Computed values

| Compound | Symmetry | Theory | Result |
|---|---|---|---|
| Ca2LaRhO6 (calcium lanthanum rhodium oxide) | P21/c | r2SCAN | elastic constant (C11) 196 GPa; elastic constant (C12) 115 GPa; elastic constant (C13) 83.2 GPa; elastic constant (C22) 213 GPa; elastic constant (C23) 63.8 GPa; elastic constant (C33) 193 GPa |
| Zr2TaC3 (zirconium tantalum carbide) | Pnma | r2SCAN | states at the Fermi level per eV per atom of its element (Zr 4d) 0.23; states at the Fermi level per eV per atom of its element (Ta 5d) 0.36; states at the Fermi level per eV per atom of its element (C 2p) 0.16 |